clean RuAl(110) with adsorbed SiH$_{2}$I$_{2}$, intact molecule, surface coverage 1.00 nm^-2
functional: r2SCAN+rVV10
remark: at best metastable, as a reacted form is lower in r2SCAN+rVV10
closest bonding distance of adsorbate I to surface Ru: 2.70 Å
largest change in d(I–Si) from the free to the adsorbed molecule: 0.049 Å
largest change in d(Si–H) from the free to the adsorbed molecule: 0.006 Å